- dried amorphous SiO2, with strained, exposed Si and 1.4 free OH per nm², HfCl4 adsorbed on a full inhibitor layer of aniline (bound by aniline → C6H6N* + H*; 1.4 per nm²), 1.45 nm² cell, gas at 10 Pa: transition-state theory on rev-vdW-DF2//r2SCAN+rVV10 (remark: not checked against measurements; one patch of a glass that a learned potential made; the slab has a lower form; with estimated vibrations) log10 of the equilibrium fractional coverage by the intact molecule, ignoring reactions (250 °C) -5.2
- clean W(110), (cyclopentadienyl)tris(dimethylamido)hafnium adsorbed on a full inhibitor layer of HCOOH (bound by HCOOH → CHO2* + ½ H2; 7.4 per nm²), less one molecule per cell,, 1.48 nm² cell, gas at 10 Pa: transition-state theory on rev-vdW-DF2//r2SCAN+rVV10 (remark: not checked against measurements; with estimated vibrations) log10 of the equilibrium fractional coverage by the intact molecule, ignoring reactions (250 °C) -7.9
- a-Al2O3 slab with 7.2 surface OH per nm², Si2H6 adsorbed, 1.11 nm² cell, gas at 10 Pa: transition-state theory on optB88-vdW//r2SCAN+rVV10 (remark: not checked against measurements; includes a surface proton's move; one patch of a glass that a learned potential made; the slab has a lower form) log10 of the equilibrium fractional coverage by the intact molecule, ignoring reactions (250 °C) -5.8
- clean Ru(0001), (1,3-cyclohexadiene)(p-cymene)ruthenium adsorbed on a full inhibitor layer of aniline (bound by aniline → C6H6N* + ½ H2; 1.9 per nm²), less one molecule per cell,, 1.57 nm² cell, gas at 10 Pa: transition-state theory on r2SCAN+rVV10 (remark: not checked against measurements; crowded by its periodic images; with estimated vibrations) log10 of the equilibrium fractional coverage by the intact molecule, ignoring reactions (250 °C) 0.0
- amorphous Si3N4 with 4.3 NH2 and 4.3 NH per nm², TaCl5 adsorbed, 1.16 nm² cell, gas at 10 Pa: transition-state theory on HSE06-D3(BJ)//r2SCAN+rVV10 (remark: not checked against measurements; includes a surface proton's move; one patch of a glass that a learned potential made; the slab has a lower form) log10 of the equilibrium fractional coverage by the intact molecule, ignoring reactions (250 °C) 0.0
- a-HfO2 slab with 6.7 surface OH per nm², tetrakis(ethylmethylamido)hafnium adsorbed on a full inhibitor layer of acetic acid (bound by AcOH + OH* → C2H3O2* + H2O; 6.7 per nm²), less one molecule per cell,, 1.19 nm² cell, gas at 10 Pa: transition-state theory on ωB97M-V//r2SCAN+rVV10 (remark: not checked against measurements; crowded by its periodic images; one patch of a glass that a learned potential made; with estimated vibrations) log10 of the equilibrium fractional coverage by the intact molecule, ignoring reactions (250 °C) -9.2